* interstitial hydrogen in low-density amorphous InGaZnO4 (4.75 g/cm³): r2SCAN + transition-state theory (remark: a learned potential made the glass; the activation energy is too high, to judge by measurements) sample-to-sample standard deviation of the diffusion activation energy, charge +1, 100–400 °C 0.24 eV